Simulation summary

Within PBEsol, scheelite-type zirconium orthogermanate (-1.5% isotropic strain within the (001) plane) is found to have a total energy per atom referenced to zero strain of 7.304 meV/atom and a mean in-plane stress σ∥ (positive = tensile) of -7.279 GPa. Fe7Al2 (space group P-3m1) (pressurized to 10 GPa) was studied in WC, where its electronic DOS in a window of about ±0.2 eV centered on the Fermi energy equals 1.009 states/eV per atom, its spin polarisation in the vicinity of the Fermi level equals 2.23 %, its highest spin moment of any atom equals 2.174 μB, its MAE per atom (> 0 for easy axis) equals 0.032 meV/atom, its magnetocrystalline anisotropy energy density (positive for an easy axis) equals 0.480 MJ/m³ and its orbital magnetic moment of the most magnetic element equals 0.051 μB. Within r2SCAN, VRu4Ge3 (space group I4/mmm) is found to have a mean atomic volume of 13.6 Å3/atom. Within PBEsol+DMFT, NiCo (space group Pmma) (pressurized to 9 GPa) is found to have a largest long-lived d-shell local moment in the paramagnetic state of 0.930 μB, a max. instantaneous d moment of 1.634 μB and a quasiparticle mass enhancement of 2.290.